Computed values

[LAK on r2SCAN geometries] amorphous InGaZnO4 (cooled at 3 K/ps), Ga atom (bonded to 4 O; 2.81 Å from the defect) at interstitial H (charge -1; as a hydroxyl; nearest metals In at 2.5 Å, Zn at 2.6 Å, In at 2.6 Å, Ga at 2.8 Å and Zn at 2.8 Å) (remark: such values missed their lab check; a learned potential made the glass; it may ionize in a larger cell; metals trap two of the electrons, and in HSE06 such forms are almost never as stable as charge +1): ⁷¹Ga NMR quadrupolar coupling parameter C_Q = 22.4 MHz
[LAK on r2SCAN geometries] amorphous Ga2O3, Ga atom (bonded to 5 O; to 4 O without the defect; 3.18 Å from the defect) at interstitial H (charge +1; as a hydroxyl; nearest metals Ga at 2.3 Å, Ga at 2.6 Å, Ga at 2.7 Å, Ga at 2.8 Å and Ga at 2.9 Å) (remark: such values missed their lab check; a learned potential made the glass; includes a lasting rearrangement of the glass): ⁷¹Ga NMR quadrupolar coupling parameter C_Q = 22.3 MHz